Computed values

Al(N(CH3)2)3 adsorbed on Al-terminated RuAl(100) precovered with 1.9 dmbd per nm² (1.61 nm² cell, dmbd: 2,3-dimethylbutadiene) was studied in r2SCAN+rVV10//rev-vdW-DF2 (remark: the same calculation in rev-vdW-DF2 missed its lab check on clean surfaces; it binds differently on the clean surface), where its change in adsorption energy relative to the clean surface (positive = weaker binding) equals 2.36 eV.
Within r2SCAN+rVV10, polar orthorhombic (Pca21) HfO2 with Gd on 12.5% of the cation sites and compensating vacancies on 3.12% of the O sites (clamped to the polar phase's (111) plane at 0% biaxial strain, in its own lowest orientation, one quasi-random Hf28Gd4O62 cell) is found to have an effective coordination number of gadolinium of 6.8, a mean bond length of gadolinium atoms of 2.319 Å, an effective coordination number of hafnium of 6.5, a mean bond length of hafnium atoms of 2.126 Å, an effective coordination number of oxygen of 3.3 and a mean bond length of oxygen atoms of 2.139 Å.
Within r2SCAN+rVV10, a t-Hf0.5Zr0.5O2 (100) slab in vacuum (P42/nmc, 8 cation layers) (indexed on a 3.6 × 3.6 × 5.2 Å cell, Hf and Zr in alternate planes, with 3 HCl taken up on each face per 37 Å² cell) (remark: not checked against measurements; the bare film is only metastable) is found to have an adsorption energy per HCl relative to the bare film (negative if favorable) of -1.732 eV.
Within ωB97M-V/SMD//B3LYP-D4, the aqueous cleavage of the Ge-O bond of Ge(OH)3-OSiH3 (a cluster model of SiGe's oxide) by F⁻ (6 further explicit waters, etchant at 1 mol/L, associative path) (remark: this method missed its lab check) is found to have a gas-phase electronic contribution to the activation free energy at 25 °C of 38.6 kJ mol⁻¹, a continuum solvation correction ΔΔG_solv to the free-energy barrier at 25 °C of 16.2 kJ mol⁻¹, a zero-point correction to the Gibbs free energy barrier at 25 °C of -3.3 kJ mol⁻¹, a thermal enthalpy correction to ΔG‡ (excluding ZPE) at 25 °C of -2.3 kJ mol⁻¹ and an entropy term (-TΔS) of the free energy barrier at 25 °C of 4.3 kJ mol⁻¹.
Cl transfer to the surface (WO2Cl* → WO2* + Cl*) on the Si-terminated (112) slab of tetragonal WSi2 with a preadsorbed O layer of 12.9 atoms nm⁻² (1.24 nm² cell) was studied in optB88-vdW//rev-vdW-DF2 (remark: the same calculation in rev-vdW-DF2 missed its lab check on clean surfaces' barriers; the surface itself rearranges; the layer rearranges into a higher form than its reference, and a lower one may exist; the saddle has no imaginary mode on a rigid slab; may include a further rebuilding of the surface), where its E_TS − E_IS, with the adsorbed reactant as initial state equals 0.30 eV and its reverse reaction barrier with respect to separately adsorbed products equals 0.04 eV.
Within HSE06 ΔSCF on r2SCAN geometries, an In atom (neighbours O at 2.06, 2.07, 2.18 and 2.23 Å; H at 1.83 Å; nearest metal Zn at 3.22 Å; 1.83 Å from the defect) at an O vacancy holding one H (charge -1; as H on metal; the missing O was bonded to 3 In; nearest metals In at 1.8 Å, In at 2.0 Å, In at 3.0 Å, In at 3.5 Å and Zn at 3.5 Å) in amorphous In-Zn oxide (In:Zn = 2:1) (remark: not checked against measurements; a learned potential made the glass; it may ionize in a larger cell; metals trap two of the electrons, and in HSE06 such forms are almost never as stable as charge +1; includes a lasting rearrangement of the glass; without the cell's charged background, about 0.2 eV higher per unit of positive charge) is found to have an In 3d core-level binding energy shift relative to the In average in the defect-free film of -0.15 eV.
Within rev-vdW-DF2//r2SCAN+rVV10, the reaction F(g) → F(surface) on initially bare Nb(110), after adsorbing 19.6 F per nm² (0.92 nm² cell) (remark: r2SCAN+rVV10 missed its lab check; a rebuilt layer, which a real surface needn't reach) is found to have an avg. reaction energy, zero to current coverage of -5.51 eV.
Within PBEsol, a single Pt adatom on Rh(111) under 3% of biaxial tension is found to have a shortest adatom–Rh bond length at the global-minimum site of 2.49 Å, a height above the topmost atom of the clean surface at the most stable adsorption site of 1.78 Å, a Bader partial charge at the energetically preferred site of -0.23 e, an unsigned Hirshfeld spin moment of the adatom in its ground-state adsorption site of 0.00 Bohr magnetons and a hcp versus fcc hollow energy difference, hcp minus fcc of -0.002 eV.